DFT results

Within HISS, Fe6InGaB (P-6) (remark: doubtful: it includes the strain energy of another functional's geometry) is found to have a Fe6Ga2B–Fe6In2B mixing energy (P-62m endmembers as reference) of 18.90 meV/atom.